First-principles data

Na solute in Ag at 500 K by DFT-r2SCAN → free energy of segregation to grain boundaries -0.287 eV, segregation energy at the deepest site -0.373 eV, volume added per dissolved atom 3.806 Å³
Sb in Ti at 450 K by DFT-r2SCAN → free energy of segregation to grain boundaries -0.360 eV, segregation energy at the deepest site -0.421 eV, volume added per dissolved atom 2.663 Å³
N in Cu at 500 K by DFT-r2SCAN → free energy of segregation to grain boundaries -0.618 eV, segregation energy at the deepest site -0.872 eV, volume added per dissolved atom 9.884 Å³
Ni solute in Rh at 450 K by DFT-r2SCAN → free energy of segregation to grain boundaries -0.205 eV, segregation energy at the deepest site -0.256 eV, volume added per dissolved atom -2.646 Å³
P solute in Au at 450 K by DFT-r2SCAN → free energy of segregation to grain boundaries -0.723 eV, segregation energy at the deepest site -0.772 eV, volume added per dissolved atom 2.147 Å³
La solute in Ti at 900 K by DFT-r2SCAN → free energy of segregation to grain boundaries -0.307 eV, segregation energy at the deepest site -0.562 eV, volume added per dissolved atom 13.020 Å³
Zn solute in W at 750 K by DFT-r2SCAN → free energy of segregation to grain boundaries -0.868 eV, segregation energy at the deepest site -1.119 eV, volume added per dissolved atom -1.717 Å³
Zn solute in Ti at 750 K by DFT-r2SCAN → free energy of segregation to grain boundaries -0.240 eV, segregation energy at the deepest site -0.237 eV, volume added per dissolved atom -4.047 Å³
Ta in Rh at 550 K by DFT-r2SCAN → free energy of segregation to grain boundaries -0.189 eV, segregation energy at the deepest site -0.204 eV, volume added per dissolved atom 3.491 Å³
Ru solute in Ti at 400 K by DFT-r2SCAN → free energy of segregation to grain boundaries -0.755 eV, segregation energy at the deepest site -0.860 eV, volume added per dissolved atom -4.835 Å³
Fe solute in Pt at 650 K by DFT-r2SCAN → free energy of segregation to grain boundaries 0.077 eV, segregation energy at the deepest site -0.118 eV, volume added per dissolved atom -2.257 Å³
Te solute in hcp Co at 550 K by DFT-r2SCAN → free energy of segregation to grain boundaries -0.314 eV, segregation energy at the deepest site -0.473 eV, volume added per dissolved atom 9.624 Å³